Computed values

When single Ga atom on S-deficient freestanding monolayer 1H-NbS2, one S atom removed from the top surface is calculated with rev-vdW-DF2 (remark: the same calculation in r2SCAN+rVV10 missed its lab check; a site away from the opening is lower), the binding energy (at its deepest site, against the free atom, positive if bound) is 3.03 eV, the energy relative to bulk Ga (at its deepest site) is -0.36 eV and the energy relative to an adatom on the pristine sheet (at its deepest site) is 0.40 eV.
When MnP-type PtSi(010) under a thin melt-quenched TiN layer (layer of 43 atoms per nm², mean of 2 samples, 134 Å² surface cell) is calculated with PBEsol + Boltzmann transport (remark: the same calculation in r2SCAN missed its lab check on pure metals; a learned potential made the layer; so thin a layer can crystallize, which makes the result depend on the cell), the diffuseness 1 - p of electron scattering (share of drift momentum lost, 0 if specular) is 0.771, the added resistivity times thickness per surface of a thick film (averaged over current directions) is 23.07 μΩ cm nm, the added resistivity times thickness per surface of a thick film (current along [100]) is 23.07 μΩ cm nm and the added resistivity times thickness per surface of a thick film (current along [001]) is 23.11 μΩ cm nm.
When the reaction O-H* + O-SiH3* → (O)2SiH2* + H2 (later ligand exchange; following O-H* + SiH3(NiPr2) → O-SiH3* + HNiPr2; the grafted Si is bonded to one O of the surface) on amorphous InGaZnO4 surface with an OH density of 6.9 nm⁻² (1.16 nm² supercell) is calculated with HSE06-D3(BJ)//r2SCAN+rVV10 (remark: not checked against measurements; may be largely strain; one patch of a glass that a learned potential made), the reaction energy (to the separated products) is -0.61 eV, the reaction energy (to the adsorbed products, before desorption) is -0.71 eV and the desorption energy of the gaseous product is 0.10 eV.
We ran r2SCAN-D4//ωB97X-D3(BJ) on non-resonant production of the Ag⁺/H⁻ ion pair by electron impact on gaseous AgH (remark: not checked against measurements) and found that its thermochemical threshold energy at 0 K is 9.45 eV.
When gaseous Al(SiHF2)(CH3)2 is calculated with ωB97X-D3(BJ), the dipole moment is 2.96 D.
When a Zn atom (bonded to 4 O; 2.43 Å from the defect) at interstitial H (charge -1; as a hydroxyl; nearest metals Zn at 2.4 Å, Zn at 2.4 Å, In at 2.6 Å, In at 2.7 Å and In at 2.9 Å) in amorphous In-Ga-Zn oxide (In:Ga:Zn = 3:1:2) is calculated with r2SCAN (remark: not checked against measurements; a learned potential made the glass; the structure isn't a minimum in HSE06; it may ionize in a larger cell; metals trap two of the electrons, and in HSE06 such forms are almost never as stable as charge +1; includes a lasting rearrangement of the glass; without the cell's charged background, about 0.2 eV higher per unit of positive charge; with the core hole its sign may differ), the initial-state Zn 1s binding-energy shift (relative to its element's mean in the defect-free film) is 0.22 eV and the initial-state Zn 1s binding-energy shift (relative to the same atom without the defect) is 0.11 eV.
We ran PBEsol on r2SCAN+rVV10 geometries on substitutional Nd on the Li site at the 180° (11-20) domain wall of LiNbO3 (R3c) (for the Y wall, with a charge-+2 defect at (0.25, 0.25, 0.25) in rhombohedral coordinates of the non-polar parent and a wall defect density of 1 per 82 Å²) (remark: not checked against measurements; uncorrected for its images' field, which can attract the wall) and found that its binding energy to the wall (positive if they attract) is 0.063 eV and its size of its energy difference between the two domains is 0.001 eV.
When gas-phase fragmentation of the TaO2H⁻ anion to Ta(O)H⁻ and atomic oxygen is calculated with ωB97M-V//ωB97X-D3(BJ) (remark: not checked against measurements), the dissociation energy at 0 K is 8.01 eV.
When a substitutional Zn impurity at the Si site (ZnSi) in sinoite (Si2N2O) (total magnetization (μB): 3 for q = +1, 2 for q = 0, metastable minimum for q = 0) is calculated with HISS (remark: the spin is unsure; such values missed their lab check), the emission width at 0 K (electron capture at charge +1) is 0.67 eV.
We ran ωB97M-V without VV10//ωB97X-D3(BJ) on gaseous SnMe3(NMe2) (name: (dimethylamido)trimethyltin) and found that its dipole moment is 0.95 D.
When Al_In defect near the interface between amorphous HfO2 and the amorphous In2O3 beneath it (3.0 Å from interface 1 on the amorphous In2O3 side) is calculated with HSE06 (remark: one site in one model; a metastable level; the glass itself may hold the carrier; this method missed its lab check), the transition level above valence band of amorphous In2O3 (+1/0) is 0.96 eV.
We ran r2SCAN on an O atom (bonded to 2 In and 2 Ga at 1.86 to 2.39 Å) in amorphous In-Ga oxide (In:Ga = 2:1) (defect-free, quenched sample 1) (remark: such values missed their lab check; a learned potential made the glass) and found that its quadrupole coupling C_Q of ¹⁷O is 3.40 MHz and its field-gradient asymmetry η is 0.76.
When the gas-phase reaction PdI2 → PdI + I is calculated with a collision-limit estimate on ωB97M-V//PBE0-D3(BJ) (remark: not checked against measurements; unsure, as CCSD(T) disagrees), the log10 of an upper bound on the high-pressure rate constant in s⁻¹ (200 °C) is 0.5, the log10 of an upper bound on the high-pressure rate constant in s⁻¹ (300 °C) is 3.2 and the log10 of an upper bound on the high-pressure rate constant in s⁻¹ (400 °C) is 5.0.
We ran r2SCAN+rVV10 on the etch step *Hf + *OH + HF(g) → *Hf-F + H2O(g) (HF turning OH into H2O) on hydroxylated (-111) surface of monoclinic HfO2, with 2.3 terminal OH, 2.3 bridging OH and 2.3 H2O per nm² (1.31 nm² supercell) and found that its length of the new Hf-F bond in the product is 2.01 Å.
When AlI adsorbed on Al-terminated Al3Ta(110) is calculated with detailed balance with unit sticking on RPBE//rev-vdW-DF2 (remark: the same calculation in rev-vdW-DF2 missed its lab check on binding energies; the surface itself rearranges; some starts fell apart, so it may be short-lived), the log10 of the desorption rate constant in s⁻¹ (200 °C) is 4.0, the log10 of the desorption rate constant in s⁻¹ (300 °C) is 6.1 and the log10 of the desorption rate constant in s⁻¹ (400 °C) is 7.6.
We ran HSE06 on r2SCAN geometries on cubic Ge [Fd-3m, No. 227] ((111)[11-2] shear superimposed on a constant hydrostatic tensile stress of 2 GPa, other stress components relaxed, stress and strain relative to the hydrostatic state) (remark: not checked against measurements; a rough estimate, from a coarse k-mesh) and found that its ideal shear strength (estimated at r2SCAN's peak strain) is 6.35 GPa.